compound  symmetry  functional  room-temperature resistivity [μΩ cm]
LaScSi2H2  Amm2  r²SCAN  27.1
L12 ZrIr$_{3}$  Pm-3m  GGA-PBEsol  10.2
trigonal RbSrAu$_{2}$Sb$_{2}$  P-3m1  GGA-PBEsol  21.4
cubic NbTc$_{2}$Sb  Fm-3m  r²SCAN  29.1